Simulation summary

- AgCl6CsKSb (F-43m, no. 216): DFT-r2SCAN calculated lowest direct bandgap 2.666 eV
- CdCl6PbRb2 (P4/mmm, no. 123): DFT-PBEsol (remark: without LO-TO splitting) highest-frequency Γ mode without LO–TO splitting 266 1/cm
- Li2MgSb2O7 (I4/mmm), at 9 GPa: DFT-PBE (remark: doubtful) effective mass of electrons 0.41 m0
- ordered Ga0.5Sc0.5N (P-4m2, no. 115): DFT-PBE V/N 13.4 Å3/atom
- InN4Sc2Y (Cccm, no. 66): DFT-PBEsol calculated energy gap 0.67 eV
- ordered In0.5Ga0.5Se (P4/mmm, no. 123), (001) biaxial strain, ε∥ = +4.5%, ε⊥ = 0: SCAN mean density of states in a window of roughly ±0.2 eV centred on EF 0.433 states/eV per atom, E(ε) − E(0) 31.30 meV/atom, mean in-plane normal stress in the tension-positive convention 4.136 GPa
- high quartz (O2Si), biaxially strained by -2.4% in the (11-20) plane: PBE0@PBE calculated energy gap 8.27 eV; vs experiment: unstrained O2Si (quartz, P3121): band gap 9.0 eV (approximate)
- Ag4ErRe (F-43m, no. 216): PET-OMat-S (machine-learned potential) formation energy from the elements 0.41 eV per atom
- CuVSSe (Pmm2): DFT-PBEsol calculated energy gap 0.00 eV
- Cd6S3SeTe2 (P3m1, no. 156), +1.5% [11-20] uniaxial strain: DFT-PBEsol unit-cell edge length a 4.299 Å, length of lattice vector c 21.07 Å, crystal density 5.379 g/cc, average nearest-neighbor distance ⟨dNN⟩ 2.609 Å, minimum distance from Se to its nearest neighbors 2.624 Å, longest Se bond length in the first coordination shell 2.645 Å
- AuHgSn8 (C222, no. 21), +0.8% [100] uniaxial strain: DFT-PBE (remark: doubtful) mean density of states in a window of roughly ±0.2 eV centred on EF 0.364 states/eV per atom
- SnVS4, sheet: DFT-PBE work function Φ 6.01 eV
- AlNbO4 (P-4m2): MS2 (remark: doubtful) hole effective mass mh* harmonically averaged over directions 1.050 m0
- Cd5MgS5Se (P31m): DFT-PBEsol (remark: doubtful) average ε∞ 5.961, isotropically averaged refractive index n(λ → ∞) 2.441
- CdS (P63mc), on the lattice of CdSe: PBE+D4 hole effective mass mh* harmonically averaged over directions 0.314 m0; vs experiment: unstrained CdS (P63mc): hole mass 0.8 m_e (300 K)
- Hf2Se6Ti, ultrathin sheet, uniaxial ΔL/L0 = -2% along the in-plane direction orthogonal to a shortest lattice vector: PET-OMat-S (machine-learned potential) E(ε) − E(0) 3.076 meV/atom, uniaxial stress (tension positive) -1.274 N/m